Calculated properties

tetragonal Ga2SbAs in No. 122; r²SCAN; density 5.44 g/cm3; ΔE vs. competing phases 17 meV atom⁻¹; cohesion energy 3.10 eV/atom
orthorhombic cobalt oxyhydroxide (CoO(OH)) in No. 31; r2SCAN+rVV10; density 5.66 g/cm3; cohesion energy 4.54 eV/atom [measured: CoO(OH) (heterogenite, R-3m): density 4.931 g/cm³ (calculated from X-ray cell)]
orthorhombic CdInIrS4 in No. 74; r²SCAN; density 6.17 g/cm3; ΔE vs. competing phases 13 meV atom⁻¹; cohesion energy 3.89 eV/atom
tetragonal Li2BaGeSe4 in No. 121, ISPIN = 1; PBE; density 4.26 g/cm3; cohesion energy 3.58 eV/atom [measured: Li2BaGeSe4 (tetragonal, I-42m): density 4.431 g/cm³ (calculated from X-ray cell)]
hexagonal Na3Sr3AlP4 in No. 186; r2SCAN+rVV10; density 2.88 g/cm3; ΔE vs. competing phases -24 meV atom⁻¹; cohesion energy 3.48 eV/atom
cubic NiCrF6 in No. 225; r2SCAN+U; density 3.38 g/cm3; ΔE vs. competing phases 34 meV atom⁻¹
Hf5Zr4C in P63/mmc, no spin; r²SCAN; density 9.99 g/cm3; cohesion energy 6.39 eV/atom; total DOS at the Fermi energy 1.10 per eV per atom
orthorhombic Rh2MnSi in No. 51; r²SCAN; density 8.97 g/cm3; ΔE vs. competing phases 41 meV atom⁻¹; cohesion energy 5.40 eV/atom; total DOS at the Fermi energy 0.21 per eV per atom
trigonal Ta5C2S4 in No. 156; PBE; density 8.96 g/cm3; ΔE vs. competing phases 17 meV atom⁻¹; cohesion energy 7.13 eV/atom; total DOS at the Fermi energy 0.37 per eV per atom
rhombohedral Cs2HBr in No. 166; r2SCAN+rVV10; density 3.70 g/cm3; ΔE vs. competing phases 40 meV atom⁻¹; cohesion energy 2.48 eV/atom
hexagonal W2InC in No. 194; r²SCAN; density 14.25 g/cm3; cohesion energy 6.18 eV/atom; total DOS at the Fermi energy 0.873 per eV per atom
rhombohedral RbLuS2 in No. 166; PBE; density 5.07 g/cm3; ΔE vs. competing phases -171 meV atom⁻¹; cohesion energy 4.59 eV/atom
monoclinic FePS in No. 14; r²SCAN; density 4.99 g/cm3; ΔE vs. competing phases -22 meV atom⁻¹; cohesion energy 4.17 eV/atom [measured: density 4.84 g/cm³ (arsenopyrite type, 298 K, X-ray density)]
LiFe4AlO8 in C2/m; r²SCAN; density 4.61 g/cm3; cohesion energy 5.36 eV/atom
monoclinic RbK4Cl5 in No. 12; r2SCAN+rVV10; density 2.01 g/cm3; ΔE vs. competing phases 55 meV atom⁻¹; cohesion energy 3.34 eV/atom
AgInF4 in I-4m2; PBE; density 4.32 g/cm3; ΔE vs. competing phases 7 meV atom⁻¹; cohesion energy 3.56 eV/atom
rhombohedral (H3O)2LiAl3F12 in No. 166; r2SCAN+rVV10; density 2.51 g/cm3; ΔE vs. competing phases 4 meV atom⁻¹; cohesion energy 4.59 eV/atom
triclinic LiCoVF7 in No. 2; r2SCAN+U; density 3.70 g/cm3; ΔE vs. competing phases 33 meV atom⁻¹
tetragonal Cs2FeF7 in No. 139; HSE06; density 3.84 g/cm3
hexagonal NaAuGa in No. 189; r²SCAN; density 8.18 g/cm3; cohesion energy 2.79 eV/atom; total DOS at the Fermi energy 0.35 per eV per atom
rhombohedral Hf3Ti in No. 160; r²SCAN; density 11.39 g/cm3; ΔE vs. competing phases 89 meV atom⁻¹; cohesion energy 5.85 eV/atom; total DOS at the Fermi energy 1.06 per eV per atom
U2NiP in Pnma; r²SCAN; density 12.06 g/cm3; ΔE vs. competing phases 236 meV atom⁻¹; cohesion energy 5.33 eV/atom; total DOS at the Fermi energy 1.38 per eV per atom
tetragonal CsLi3Hg2S4 in No. 119; r2SCAN+rVV10; density 5.04 g/cm3; ΔE vs. competing phases 39 meV atom⁻¹; cohesion energy 2.95 eV/atom
monoclinic Mn5GeO8 in No. 5; r²SCAN; density 5.06 g/cm3; ΔE vs. competing phases 71 meV atom⁻¹; cohesion energy 4.98 eV/atom; total DOS at the Fermi energy 0.12 per eV per atom